DFT results

Task: estimate the DFT (r2SCAN) result for ζ-Mn2N [Pbcn].
Answer: C*$_{ab}$ 1, lightness L* 72, a* 0.00, b* color value (+ yellow, − blue) 0.0, lowest principal plasma energy 1.14 eV and intermediate-to-maximum principal plasma frequency ratio 0.88

Task: estimate the DFT (r2SCAN) result for GaAl4 [P-3m1].
Answer: theoretical density 3.63 g/cc, energy relative to competing phases 21 meV per atom, cohesive energy (E$_{coh}$) 3.42 eV atom⁻¹ and DOS at the Fermi level 0.37 per eV per atom

Task: estimate the r²SCAN+rVV10, from the elastic constants result for WBSe3 [R3m].
Answer: polycrystalline P-wave velocity V$_P$ 3.71 km/s, polycrystalline shear wave velocity v$_s$ 2.28 km/s and Debye temperature θ$_D$ calculated from elastic constants 239 K

Q: What does r²SCAN+rVV10 give for the (001) surface of La2SbTe3 [P-4m2]?
A: The surface energy is 0.49 J/m².

Task: estimate the DFT (r2SCAN) result for Ta4ReC4 [I4/m].
Answer: r2SCAN square-wire resistivity ρ (w = 8 nm, T = 300 K) 58.4 micro-ohm cm

Task: estimate the DFT (r2SCAN) result for LiPdH$_2$ [I4$_1$/amd].
Answer: volume per atom 8.2 Å³ per atom

Q: What does DFT (r2SCAN) give for LaMgTaO5 [P4/nmm]?
A: The net spin moment is 0.00 μB per atom.

Q: What does DFT (r2SCAN) give for MgAl$_4$Te$_7$ (010) [P1]?
A: The surface energy is 0.42 J/m².

Task: estimate the r²SCAN+rVV10 result for GeAs$_4$Se$_8$ [F$\bar{4}$3m].
Answer: shear modulus 6 GPa and modulus of elasticity 18 GPa

In the lab, GaTeI (phase not stated) shows a density of 4.75 g/cm³.
Task: estimate the HSE06+D3 result for GaTeI [Pnnm].
Answer: computed direct gap E$_g$^dir 2.43 eV, theoretical density 5.48 g/cc and energy relative to competing phases -28 meV per atom

Q: What does DFT (r2SCAN) give for CsTe$_2$O$_6$ [R$\bar{3}$m]?
A: The ε$_∞$ (r2SCAN) is 5.84.

Task: estimate the DFT (r2SCAN) result for Cu$_3$ScS$_4$ [I$\bar{4}$2m].
Answer: net spin moment 0.21 μB per atom